DFT results

amorphous InGaZnO4 (a-InGaZnO4), O atom (bonded to 1 Ga and 3 Zn; 2.94 Å from the defect) at an O vacancy (charge 0; the missing O was bonded to 3 In and 1 Zn; nearest metals Zn at 1.6 Å, In at 2.0 Å, In at 2.3 Å, In at 2.5 Å and Zn at 3.0 Å) by LAK on r2SCAN geometries (remark: such values missed their lab check; a learned potential made the glass) -> NQCC C_Q for ¹⁷O 2.11 MHz